Calculated properties

Q: What does r2SCAN give for Sr$_3$In$_2$(PO$_4$)$_4$ (P2$_1$/c)?
A: The bulk modulus divided by modulus of rigidity is 1.24, the longitudinal speed of sound is 4.68 km/s, the transverse wave speed c$_T$ is 2.92 km/s, the average elastic wave velocity v$_m$ is 3.22 km/s, the Θ$_D$ is 402 K and the minimum phonon thermal conductivity is 1.0 W/(m K).

Task: estimate the r2SCAN+rVV10 result for Bi$_2$Ge$_3$Te$_6$ (R$\bar{3}$m).
Answer: elastic stiffness constant C$_{11}$ 87.6 GPa, elastic stiffness constant C$_{12}$ 17.6 GPa, elastic stiffness constant C$_{13}$ 22.0 GPa, elastic stiffness constant C$_{33}$ 47.8 GPa, elastic stiffness constant C$_{44}$ 27.0 GPa and elastic stiffness constant C$_{14}$ -12.2 GPa

Q: What does r2SCAN+U give for CaMo(PO4)2 (C2/m)?
A: The electron effective mass along the a axis is 7.6 m₀ and the electron effective mass along the b axis is 17 m₀.

Task: estimate the r2SCAN result for SrMgAg$_2$Al$_2$ (P$\bar{3}$m1).
Answer: small-sphere absorption in water over the 400–700 nm range 16 μm²/μm³ and small-sphere absorption in water over the 700–1350 nm range 4.2 μm²/μm³